{"formula": "In4P2AsSb", "sg": "Pm", "xc": "r²SCAN", "remark": "without LO-TO splitting", "highest zone-center phonon [cm⁻¹]": 303}
{"formula": "monoclinic CuFeI4", "sg": "Cm", "case": "-3% biaxial strain in the (001) plane", "xc": "LDA", "volume [Å³ per atom]": 26}
{"formula": "trigonal GaAlP2", "sg": "P3m1", "xc": "PBEsol", "lattice constant a [Å]": 3.847, "lattice constant c [Å]": 6.334, "density [g/cm³]": 3.245, "mean distance to the nearest neighbour [Å]": 2.359}
{"formula": "cubic RuPtMn2", "sg": "F-43m", "xc": "AM05", "remark": "not the ground state; doubtful", "density of states within about 0.2 eV of the Fermi level [states/eV per atom]": 1.483, "mean Fermi velocity [10⁵ m/s]": 2.266, "spin polarisation near the Fermi level [%]": 10.97, "largest spin moment on one atom [μB]": 2.806}
{"formula": "Sn3WS4Se4", "case": "two-dimensional structure, on the lattice of Mo3WS4Se4", "xc": "LDA", "density of states within about 0.2 eV of the Fermi level [states/eV per atom]": 0.530}
{"formula": "B2 ruthenium aluminide", "sg": "Pm-3m", "xc": "vdW-DF-cx", "remark": "doubtful", "mean Fermi velocity [10⁵ m/s]": 5.523}
{"formula": "MgLi5P", "sg": "P4/mmm", "xc": "PET-OMat-S (machine-learned potential)", "formation energy [eV per atom]": -0.3}
{"formula": "trigonal InGaAlP3", "sg": "P3m1", "case": "+2% biaxial strain in the (0001) plane, other dimensions held", "xc": "GW (G₀W₀@PBE)", "computed band gap [eV]": 1.7}
{"formula": "monoclinic TaW6", "sg": "C2/m", "case": "-3.6% biaxial strain in the (001) plane", "xc": "EAM (force field)", "volume [Å³ per atom]": 15}
{"formula": "rhombohedral boron selenide", "sg": "R-3c", "xc": "rev-vdW-DF2", "remark": "without LO-TO splitting", "highest zone-center phonon [cm⁻¹]": 741}
{"formula": "CoAg", "sg": "P3m1", "xc": "revTPSS", "density of states within about 0.2 eV of the Fermi level [states/eV per atom]": 0.539, "mean Fermi velocity [10⁵ m/s]": 4.944, "spin polarisation near the Fermi level [%]": -47.42, "largest spin moment on one atom [μB]": 1.741}
{"formula": "cubic IrAu3N", "sg": "Pm-3m", "xc": "PBEsol", "formation energy [eV per atom]": 1.1}